{"compound": "MoN", "space_group": "P63/mmc", "method": "r2SCAN", "DOS within ~0.4 eV of E_F [states/eV per atom]": 0.400}
{"compound": "stannite CdCu2GeSe4", "space_group": "#121", "method": "HSE06", "calculated occupied-unoccupied gap [eV]": 0.862}
{"compound": "tetragonal Cd2SPo", "space_group": "#122", "method": "HISS+SOC", "mean atomic volume [Å3/atom]": 30.9}
{"compound": "Fe2Co5Ni5", "space_group": "C2/m", "method": "PET-OMat-S (machine-learned potential)", "heat of formation [eV atom⁻¹]": -0.02}
{"compound": "(100)-oriented orthorhombic AlInAsSb surface", "space_group": "#31", "system": "slab thickness = 19.5 Å", "method": "HSE12", "electron affinity χ [eV]": 3.63}
{"compound": "PdPtGe", "space_group": "I-4m2", "method": "HSE06", "DOS within ~0.4 eV of E_F [states/eV per atom]": 0.230}
{"compound": "Ni2AuCu", "space_group": "I-4m2", "system": "(100) surface, 3.7 Å film", "method": "HSE06", "calculated VBM–CBM gap [eV]": 0.00}
{"compound": "(010)-oriented orthorhombic Cd2MgS3 surface", "space_group": "#71", "system": "slab thickness = 10.7 Å", "method": "r²SCAN+rVV10", "remark": "doubtful: it includes the strain energy of another functional's geometry", "surface energy per unit area [J/m²]": 0.58}
{"compound": "(100)-oriented orthorhombic V5Ti surface", "space_group": "#65", "system": "slab thickness = 8.6 Å", "method": "HSE03", "WF [eV]": 4.89}
{"compound": "Ba3Sr3Ta2N6", "space_group": "Pm", "method": "PBEsol", "CBM effective mass [mₑ]": 0.73}
{"compound": "orthorhombic AlNi5", "space_group": "#65", "system": "platinum at the nickel position (site 2 of 3), 1 in every 30 substituted", "method": "PBEsol", "DOS within ~0.4 eV of E_F [states/eV per atom]": 1.215, "spin polarization ratio near the Fermi energy [%]": -24.01, "net spin magnetisation per cell [μ_B]": 7.111, "maximum spin magnetic moment on a single atom [μ_B]": 0.292}
{"compound": "Ti3MoCu2", "space_group": "P4/mmm", "system": "(101) surface, 11.8 Å film", "method": "PBEsol", "DOS within ~0.2 eV of E_F [states/eV per atom]": 1.265}
{"compound": "Rb2VCl4Br2", "space_group": "I4/mmm", "system": "Sr substituting for Rb, 1 in 8", "method": "r2SCAN", "DOS within ~0.4 eV of E_F [states/eV per atom]": 0.218, "spin polarization ratio near the Fermi energy [%]": 99.82, "net spin magnetisation per cell [μ_B]": 5, "maximum spin magnetic moment on a single atom [μ_B]": 1.415}
{"compound": "tetragonal Li4SSe", "space_group": "#123", "method": "rSCAN", "calculated largest gap near E_F [eV]": 3.407, "calculated occupied-unoccupied gap [eV]": 3.407}
{"compound": "Fe", "space_group": "P6/mmm", "method": "PBEsol+DMFT", "largest screened d-shell local moment in the paramagnetic phase [μ_B]": 0.618, "largest unscreened (instantaneous) d-shell local moment [μ_B]": 1.910, "mass enhancement factor": 1.840}
{"compound": "Hf2PtAu", "system": "(001) film, about 13 Å thick (on the ordered crystal's own axes), with Sc for the outermost Hf", "method": "r2SCAN", "DOS within ~0.2 eV of E_F [states/eV per atom]": 0.560}